Computed values

HSE06 on r2SCAN geometries predicts that an O atom (bonded to 1 In, 2 Ga and 1 Zn at 1.83 to 2.27 Å) in non-crystalline InGaZnO4 formed by cooling at 3 kelvin per picosecond (pristine structure from quench run 1) (remark: such values missed their lab check; a learned potential made the glass) has a ¹⁷O NMR quadrupolar coupling parameter C_Q of -2.78 MHz.